Calculated properties

formula & symmetry & case & functional & remark & energy of formation [eV/atom] & experiment \\
\hline
ZnSnO2 & P4/nmm & 2 + 2 superlattice & DFT-LDA & - & -1.46 & - \\
MoCrAlC & P63mc & - & DFT-LDA & - & -0.21 & - \\
Mg3Sb2As2P2 & No. 111 & 2/2 superlattice & PET-OMAD-S (machine-learned potential) & - & -0.09 & - \\
GaAlNAs & No. 156 & - & DFT (PBEsol) & - & -0.26 & - \\
FeCoPtNi & No. 123 & - & PET-OMat-S (machine-learned potential) & - & -0.11 & - \\
wurtzite AlAs & No. 186 & - & DFT (PBE) & - & -0.48 & AlAs (F-43m): formation enthalpy = -27.8 kcal/mol (298 K) \\
Ba2TaSnO6 & No. 123 & - & r2SCAN meta-GGA & - & -2.83 & - \\
In2GaSb3 & No. 119 & - & DFT-LDA & - & -0.09 & - \\
ordered In0.5Ga0.25Al0.25As & No. 115 & - & DFT (PBEsol) & - & -0.27 & - \\
MnNiAs & No. 25 & - & DFT (PBE) & doubtful: it includes the strain energy of another functional's geometry & -0.11 & - \\
HfZrSO & P-6m2 & 2 + 2 superlattice & optB88-vdW & - & -2.08 & - \\
ordered Si0.75Sn0.25 & No. 156 & - & MACE-MPA-0 (machine-learned potential) & - & 0.13 & - \\
ZrTi2VSi2Ge2 & No. 25 & 1/1 superlattice & PET-OMAD-S (machine-learned potential) & - & -0.49 & - \\
ordered NbS0.5Se0.5Te & No. 156 & - & DFT-LDA & doubtful: it includes the strain energy of another functional's geometry & -0.74 & - \\
In2AlN3 & P3m1 & - & PBE+D3 & doubtful: it includes the strain energy of another functional's geometry & -0.37 & - \\
ordered Hg0.5Zn0.5Se0.5S0.5 & No. 160 & 1/1 superlattice & DFT (PBE) & - & -0.40 & - \\
AlGaNP & Pm & 1 + 1 superlattice & DFT (PBE) & - & -0.41 & - \\
MnCrRhCo & No. 123 & 2/2 superlattice & DFT (PBEsol) & - & 0.11 & - \\
Fe2Pt4CuNi & No. 123 & 1/1 superlattice & RPBE & not the ground state; doubtful: it includes the strain energy of another functional's geometry & -0.20 & - \\
HgAl2S4 & No. 82 & - & MACE-MPA-0 (machine-learned potential) & - & -0.83 & - \\
ScInO3 & P3m1 & 3 + 3 superlattice & DFT (PBE) & doubtful: it includes the strain energy of another functional's geometry & -2.40 & - \\
Cd3ZnS2Se2 & Pm & - & DFT (PBEsol) & doubtful: it includes the strain energy of another functional's geometry & -0.61 & - \\
CoPt2Ni2 & No. 160 & - & DFT (PBEsol) & - & -0.01 & - \\
PtPdTe2Se2 & P2/m & 1 + 1 superlattice & DFT (PBEsol) & - & -0.37 & - \\